## Na2CuBeAl3Si2 in No. 44
r²SCAN results
density: 2.62 g/cm³
energy relative to competing phases: 78 meV per atom
cohesive energy Ec: 3.41 eV atom⁻¹
N(EF): 0.16 per eV per atom

## Hf3PbB5 in No. 166
r²SCAN results
density: 11.64 g/cm³
energy relative to competing phases: 42 meV per atom
cohesive energy Ec: 6.77 eV atom⁻¹
N(EF): 0.22 per eV per atom